Task: estimate the GGA-PBEsol result for Sc4AsP3S8Se8 (space group C2).
Answer: effective mass of electrons 0.97 m_e

Task: estimate the GGA-PBEsol result for rhombohedral TlIn<sub>4</sub>I<sub>5</sub> (space group R-3m, No. 166) (remark: doubtful).
Answer: effective mass of electrons 0.24 m_e